r2SCAN gives a self-trapped electron in Bi10O12(SeO4)3 (space group C2) a trapping energy of 1.32 eV, a level below conduction band of 3.09 eV and a distortion energy of 1.77 eV.
HSE06 gives Si incorporated on the Al sublattice in Cu2InAlSe4 (space group I-42m) a transition level above valence band (+1/0) of 1.16 eV and a transition level below conduction band (+1/0) of 0.01 eV.
r2SCAN gives the (110) surface plane of AlTa3N4 (space group Pm-3m) (outermost layer a half-occupied layer of Ta2N2, subsurface AlTaN2) a tensile surface stress averaged over directions of 5.9 N/m.
r2SCAN with HSE06 band edges predicts that a Hg vacancy in Ag2HgSiS4 (space group Pmn21) (optimal growth conditions for forming the defect) has a formation energy with Fermi level at valence band top (charge -2) of 2.38 eV.